## Rh (Fm-3m), Mn-Mn pair (Mn on Rh's site), 108-site supercell, 4.65 Å apart, on lattice sites 4.66 Å apart, sharing 2 host neighbours, antiparallel moments
r2SCAN results
remark: not checked against measurements; this functional magnetizes the host in some of these cells, perhaps spuriously
energy cost of switching to parallel (ferromagnetic) alignment of the moments: 0.026 eV